DFT results

InGa2AlSb2As2 (space group Cm) by r²SCAN -> mean Sb-site bond distance (CN = 4) 2.688 angstrom